NaGe2N3 (Cmc21), (110) surface
functional: r2SCAN
surface energy σ: 1.2 J m⁻²

monoclinic Be1 Li1 N1 (P2_1/c)
functional: AFQMC on cohesion (against r2SCAN)
change in cohesive energy on going from DFT to auxiliary-field QMC: -0.06 eV atom⁻¹